Simulation summary

ferroelectric Pca2_1 HfO2(001) film sandwiched between Rh(111) electrodes under short-circuit conditions, sharp-interface monodomain model, 8 cation planes, fcc Rh strained to the film's in-plane cell, cubic fluorite reference for P by r2SCAN+rVV10 (remark: not checked against measurements) → mean bulk cation–anion polar displacement along the out-of-plane direction 0.29 Å
a shorted capacitor of wurtzite GaN (0001) between Ti(0001) electrodes, 8 cation planes thick, hcp Ti strained to fit the film, single domain by r2SCAN+rVV10 (remark: not checked against measurements) → mean bulk cation–anion polar displacement along the out-of-plane direction 0.64 Å